Computed values

Q: What does RPBE on rescaled rev-vdW-DF2 geometries give for Ni occupying a single Al vacancy 5.5 Å below the γ-TiAl(110) surface with Al termination (hkl relative to the axes of the 4-atom unit cell) (remark: the same calculation in rev-vdW-DF2 missed its lab check on pure metals)?
A: The energy of substituting an atom from ferromagnetic solid nickel for aluminum, with the removed atom going to solid aluminum is 0.33 eV.

Q: What does RPBE on rescaled rev-vdW-DF2 geometries give for Co/Si-terminated CoSi₂(110) with one Si atom in the outermost plane replaced by Ge (remark: the same calculation in rev-vdW-DF2 missed its lab check on pure metals)?
A: The formation energy of substitutional Ge on the Si site (referenced to the elemental solids) is 0.07 eV and the seg. energy (ref. like site at depth 3.8 Å, negative favors this site) is -0.65 eV.

Task: estimate the r²SCAN+rVV10 on rescaled rev-vdW-DF2 geometries result for the Ir_Mo defect 5.0 Å beneath the Si-terminated surface of tetragonal MoSi₂(112) (remark: the same calculation in rev-vdW-DF2 missed its lab check on pure metals).
Answer: formation energy of substitutional Ir on the Mo site (referenced to the elemental solids) 0.53 eV

Q: What does PBEsol on r²SCAN geometries give for W_Nb in a-NbN (averaged over sites) (remark: not checked against measurements; a learned potential made the glass)?
A: The E_f of the substitutional defect relative to bulk W and bulk Nb is 1.67 eV.

Task: estimate the BEEF-vdW on rescaled rev-vdW-DF2 geometries result for substitutional Cu at the Al site 4.1 Å below the Al/Co-terminated CoAl(110) surface (remark: the same calculation in rev-vdW-DF2 missed its lab check on pure metals).
Answer: formation energy of substitutional Cu on the Al site (referenced to the elemental solids) 1.81 eV

Task: estimate the RPBE on rescaled rev-vdW-DF2 geometries result for Mg in place of one Ru atom 4.2 Å below the Ru(0001) surface (remark: the same calculation in rev-vdW-DF2 missed its lab check on pure metals).
Answer: formation energy of substitutional Mg on the Ru site (referenced to the elemental solids) 0.61 eV

Q: What does r²SCAN+rVV10 on rescaled rev-vdW-DF2 geometries give for the Si-terminated IrSi(011) slab with Ru substituted at one Si site 4.5 Å below the surface (lattice parameters b < a < c) (remark: the same calculation in rev-vdW-DF2 missed its lab check on pure metals; a whole plane shifted sideways, so it may depend on the slab's size)?
A: The formation energy of substitutional Ru on the Si site (referenced to the elemental solids) is 3.30 eV.

Q: What does rev-vdW-DF2 give for ferromagnetic Co(0001) with one Co atom at a depth of 4.0 Å replaced by Zn (remark: this method missed its lab check on pure metals)?
A: The substitution energy ΔE_sub (Zn source: solid Zn, Co sink: bulk ferromagnetic Co) is 0.15 eV.